DFT results

TASK predicts that an O vacancy decorated with NH near the interface of amorphous HfO<sub>2</sub> on amorphous In<sub>2</sub>O<sub>3</sub> (0.0 Å into the amorphous HfO2 from interface 1) (remark: one site in one model; the glass itself may hold the carrier; the passivant doesn't stay bonded at the defect; includes a wider rearrangement of the stack; its depth differs with its charge; the same calculation in HSE06 missed its lab check) has a (+4/+3) charge transition level above the a-In<sub>2</sub>O<sub>3</sub> VBM of 0.80 eV and a (+3/0) charge transition level above the a-In<sub>2</sub>O<sub>3</sub> VBM of 0.84 eV.